DFT results

Within r²SCAN+D4, monoclinic bismuth monobromide in C2/m, monoclinic is found to have an average volume per atom of 37 Å³ per atom. KSbCl6 in Fm-3m was studied in r²SCAN+rVV10, where its average volume per atom equals 41 Å³ per atom. Within DFT-r2SCAN, tetragonal manganese iron sulfide (Mn3FeS4) in I-42m, tetragonal is found to have an average volume per atom of 21 Å³ per atom. Within DFT-r2SCAN, Li11Co2N7 in P1 is found to have an average volume per atom of 9 Å³ per atom.